Simulation summary

monoclinic HfO2 in P21/c, Sc on Hf's site next to a vacancy of O, charge 0, spin 1/2, on the O site with 3 Hf at a mean 2.08 Å, about C1 symmetry, nucleus: Hf with 7 O at 2.05 to 2.25 Å, 3.38 Å from the atom with the most spin by r2SCAN on HSE06 geometries → N↑ − N↓ in the atom's Voronoi cell 0.006 electrons
(11-20) face of 4H-SiC, initially bare, after uptake of 3.7 O per square nanometre, A = 1.07 nm² per surface cell by r2SCAN+rVV10 (remark: a lower structure may exist; a rebuilt layer, which a real surface needn't reach) → Q_Bader (mean) of added O bound to 2 Si -1.68 e, mean O-Si bond length for added oxygen bonded to 2 Si 1.667 Å
β-Si3N4(0001) with surface densities of 6.0 nm⁻² for OH and 6.0 nm⁻² for NH, ordered monolayer of the silanetriol C11H24O3Si (O-H* + R-Si(OH)3 → O-Si(OH)2R* + H2O, R = undec-10-enyl), 2 molecules/nm², 1 per cell by optB88-vdW on rev-vdW-DF2 geometries (remark: this kind of calculation missed its lab check; such changes were mostly too negative; the silanes aren't cross-linked) → coating-induced vacuum level shift without band bending -0.35 eV
(2×1)-reconstructed Si0.5Ge0.5(100) surface with each dimer atom terminated by one hydrogen atom, etch step (*Ge)(*Si)(*SiH)GeF + HF(g) → (*Ge)(*Si)GeF2 + *SiH2 (HF breaking the Ge-Si dimer bond), at the Ge initially bonded to F (1.77 Å), Si (2.40 Å), Si (2.46 Å) and Ge (2.44 Å), breaking its 2.46 Å bond, 1.22 nm² cell by transition-state theory on HSE06-D3(BJ)//r2SCAN+rVV10 (remark: r2SCAN+rVV10 missed its lab check on barriers; one random arrangement of the alloy) → log10(r/s⁻¹) for barrier crossing per vacant site from the gas at 1 Torr and 25 °C -16.1, log10(r/s⁻¹) for barrier crossing per vacant site from the gas at 1 Torr and 250 °C -7.9, log10(r/s⁻¹) for barrier crossing per vacant site from the gas at 1 Torr and 600 °C -3.3, log10 k (k in s⁻¹, reaction from the adsorbed state, 25 °C) -14.0, log10 k (k in s⁻¹, reaction from the adsorbed state, 250 °C) -2.5, log10 k (k in s⁻¹, reaction from the adsorbed state, 600 °C) 3.6
otherwise H-terminated Si(110), band of the bend of SiH bonded to Ge and two Si (2 modes per cell) at the reacting site after the step AsH3(g) → AsH2* + H* (at two bonded surface atoms (bare Ge and bare Ge)), A_cell = 1.3 nm² by r2SCAN+rVV10 (remark: the product may have lower forms) → intensity-weighted band centre (harmonic) 631 cm⁻¹, harmonic band position after H → D exchange 475 cm⁻¹
initially bare cubic TaN(100), after replacing 2.6 N per nm² by 2 O each, 0.77 nm² cell by r2SCAN+rVV10 (remark: a rebuilt layer, which a real surface needn't reach; r2SCAN+rVV10's magnetism here may be an artefact; the starting surface has a lower form) → Q_Bader (mean) of added O bound to 2 Ta -1.18 e, mean O-Ta bond length for added oxygen bonded to 2 Ta 1.916 Å
pristine (111) facet of Ni, ordered monolayer of the phosphonic acid C12H27O3P (R-PO(OH)2 → RPO3H* + ½ H2, R = dodecyl), 3.21 molecules/nm², 1 per cell by rev-vdW-DF2 (remark: this kind of calculation missed its lab check; such changes were mostly too negative) → work function shift ΔΦ on coating -0.96 eV
ordered Hf0.5Zr0.5O2 in #4, interstitial Fe, ordered phase of the alloy by DD-RSH-CAM (remark: this charge state isn't settled) → shortest Fe–O bond length, q = +6 1.80 Å, shortest Fe–O bond length, q = +4 1.82 Å, shortest Fe–O bond length, q = +3 1.91 Å, shortest Fe–O bond length, q = +2 1.96 Å, shortest Fe–O bond length, q = +1 1.95 Å, shortest Fe–O bond length, q = 0 1.93 Å
gaseous CoCl(OH), name: chloro(hydroxo)cobalt by G0W0@ωB97X-D3(BJ)//ωB97X-D3(BJ) (remark: not checked against measurements) → binding energy of occupied level 13, counted from the highest, with levels of like energy grouped 14.1 eV, binding energy of occupied level 14, counted from the highest, with levels of like energy grouped 15.1 eV, binding energy of occupied level 15, counted from the highest, with levels of like energy grouped 15.4 eV, binding energy of occupied level 16, counted from the highest, with levels of like energy grouped 17.4 eV, binding energy of occupied level 17, counted from the highest, with levels of like energy grouped 17.8 eV, binding energy of occupied level 18, counted from the highest, with levels of like energy grouped 24.5 eV
Sc in place of one Si atom 0.6 Å below the Ni-terminated δ-Ni2Si(100) surface, axes b < a < c by rev-vdW-DF2 (remark: this method missed its lab check on pure metals) → segregation energy E_seg with respect to the same type of site at a depth of 3.5 Å (negative if this site is favoured) -0.17 eV
amorphous ternary oxide containing indium and gallium in a mole ratio of 1 to 2, Ga atom (with a share of the trapped electrons; neighbours O at 1.83, 1.90 and 1.96 Å; nearest metal Ga at 2.41 Å; 2.01 Å from the defect) at an O vacancy (charge 0; the missing O was bonded to 3 Ga; nearest metals Ga at 1.6 Å, Ga at 2.0 Å, Ga at 2.1 Å, In at 3.3 Å and Ga at 3.4 Å) by LAK on r2SCAN geometries (remark: such values missed their lab check; a learned potential made the glass; includes a lasting rearrangement of the glass) → C_Q(⁷¹Ga) -31.8 MHz, asymmetry parameter of the nuclear quadrupole interaction 0.28
GeSe2 (amorphous), reaction Ge-Se + HCl → Ge-Cl + H-Se of one molecule with one Ge-Se bond, one bond chosen as representative, 2.36 Å long, coordination 4 Se at the attacked Ge and 2 Ge at the leaving Se, angle at that Se 102° by r2SCAN+rVV10 (remark: this method missed its lab check on reaction energies; a learned potential made the glass) → Gibbs free energy of reaction at 25 °C with each gas at 1 bar 0.86 eV, Gibbs free energy of reaction at 400 °C with each gas at 1 bar 1.40 eV, Gibbs free energy of reaction at 900 °C with each gas at 1 bar 2.08 eV
interstitial H at the interfaces of SiO2 on both polar surfaces of GaN, 1.5 Å into the amorphous SiO2 from interface 1, the Ga face, (0001), of GaN against SiO2, bonded to 1 O at charge +1, bonded to 1 Ga at charge -1 by HSE06 (remark: one site in one model; shallow levels aren't counted) → stable charge state at the VBM of GaN 1 e, stable charge state for the Fermi level at the GaN conduction band minimum -1 e
amorphous indium gallium zinc oxide with an atomic ratio of In:Ga:Zn = 4:1:1, O atom (bonded to 2 In and 1 Ga; 3.78 Å from the defect) at an O vacancy with one H 2.9 Å away (charge -1; as H on metal; the missing O was bonded to 3 In and 1 Zn; the metals nearest to the vacant site are In at 1.9 Å, In at 2.1 Å, Zn at 2.2 Å, In at 2.2 Å and In at 3.6 Å) by r2SCAN (remark: such values missed their lab check; a learned potential made the glass; it may ionize in a larger cell; metals trap two of the electrons, and in HSE06 such forms are almost never as stable as charge +1) → ¹⁷O quadrupole coupling constant (C_Q) 3.25 MHz, asymmetry parameter of the nuclear quadrupole interaction 0.63
2D NbOCl2 (monolayer, NbOI2 prototype), +4% strain along the halide-bridged axis only, chain axis clamped, geometry relaxed from a polar starting point by r2SCAN+rVV10 (remark: not checked against measurements) → cell length along the metal-oxygen chain axis 3.866 Å, cell length along the halogen-bridged axis 6.947 Å, vertical distance between the topmost and bottommost atoms 3.86 Å, metal dimerization Δ = d_long − d_short of the M–M distances across the halogen bridges 0.928 Å, in-plane polarization P_2D 134 pC/m, cation effective charge over the full polar displacement 9.8 e
Rh in #225, (111) cleavage through a layer of interstitial H, 8.0 H atoms/nm² (1 per 2 primitive surface cells), charge-neutral supercell, cleaved between atomic layers 2.19 Å apart by r2SCAN → decohesion energy without relaxation at a separation of 0.25 Å beyond the equilibrium interplanar spacing 0.375 J m⁻², decohesion energy without relaxation at a separation of 0.45 Å beyond the equilibrium interplanar spacing 0.931 J m⁻², decohesion energy without relaxation at a separation of 0.65 Å beyond the equilibrium interplanar spacing 1.499 J m⁻², decohesion energy without relaxation at a separation of 0.9 Å beyond the equilibrium interplanar spacing 2.114 J m⁻², decohesion energy without relaxation at a separation of 1.4 Å beyond the equilibrium interplanar spacing 2.930 J m⁻², decohesion energy without relaxation at a separation of 2.2 Å beyond the equilibrium interplanar spacing 3.470 J m⁻²
rutile SnO2, defect pair of N on the O site and N on the O site, charge +2, spin 1, about C1 symmetry, nucleus: N with 1 N at 1.28 Å and 3 Sn at 2.24 to 2.41 Å, part of the defect, 1.28 Å from the atom with the most spin by HSE06 → ¹⁴N isotropic hyperfine coupling constant 10.4 MHz, nitrogen-14 anisotropic hyperfine parameter (A∥ − a)/2 12.0 MHz, quadrupolar coupling constant C_Q for nitrogen-14 1.15 MHz, nuclear quadrupole coupling asymmetry η 0.45, N↑ − N↓ in the atom's Voronoi cell 0.755 electrons, s-orbital spin population in the atom's PAW sphere 0.016 electrons
aqueous conversion of [WO2(C6H5O)(OH)2]⁻ (trigonal bipyramidal, singlet, ligand bound by 1 phenolic O) to [WO3(C6H5O)]⁻ (tetrahedral, singlet, ligand bound by 1 phenolic O), balanced by liquid water; ligand, in any protonation state: phenolate by r2SCAN-D4/SMD//B3LYP-D4 with no outer waters (remark: not checked against measurements) → ΔG°(25 °C) -0.6 kJ/mol
a free-standing (001) film of 6 cation layers cut from antipolar orthorhombic (Pbca) ZrO2, indexed on a 10.1 × 5.3 × 5.1 Å cell, bare, doped with 1 La for Zr and 1 interstitial H per 53 Å² cell, dopants in the outermost cation layer by LDA on r2SCAN+rVV10 geometries (remark: not checked against measurements; includes a lasting rearrangement of the host) → dopant formation energy with H2O and hexagonal La2O3 as sources and monoclinic ZrO2 as sink -2.280 eV per La, Δ(E_vac,near − E_vac,far) on doping (faces near to and far from the dopants) -0.36 eV
pristine TiC(100), ordered monolayer of the thiol C8H18S (R-SH → RS* + ½ H2, R = octyl), 5.36 molecules/nm², 1 per cell by rev-vdW-DF2 (remark: this kind of calculation missed its lab check; such changes were mostly too negative) → work function shift ΔΦ on coating -2.12 eV
the reactant complex of the gas-phase ligand exchange BHCl2 + AlH3 → BH2Cl + AlH2Cl, singlet by r2SCAN-D4//ωB97X-D3(BJ) (remark: not checked against measurements) → H − H(separated reactants) at 298 K -92.8 kJ/mol
reaction HMe-amd* → Me-amd* + H* on Al/Cu-terminated θ-CuAl2(101), HMe-amd: N,N'-dimethylacetamidine, Me-amd: N,N'-dimethylacetamidinate by r2SCAN+rVV10//rev-vdW-DF2 (remark: not checked against measurements) → ΔE_r (each adsorbed species calculated separately) -0.42 eV
exchange reaction HfH3I(g) + AlH3(g) → HfH4(g) + AlH2I(g) by ωB97M-V//ωB97X-D3(BJ) (remark: not checked against measurements) → ΔH of reaction at 298 K 49.9 kJ/mol, reaction Gibbs free energy (T = 100 °C, p = 1 bar) 50.5 kJ/mol, reaction Gibbs free energy (T = 200 °C, p = 1 bar) 50.7 kJ/mol, reaction Gibbs free energy (T = 300 °C, p = 1 bar) 50.9 kJ/mol, reaction Gibbs free energy (T = 400 °C, p = 1 bar) 51.0 kJ/mol
Ti-doped tetragonal Hf0.75Zr0.25O2 (P42/nmc) with 6.25% of the cation sites substituted, unstressed, disorder represented by a single Hf23Zr7Ti2O64 quasirandom cell by r2SCAN+rVV10 (remark: not checked against measurements) → short lattice constant of the pseudocubic cell 5.051 Å, intermediate pseudocubic lattice parameter 5.052 Å, max(a_pc, b_pc, c_pc) 5.195 Å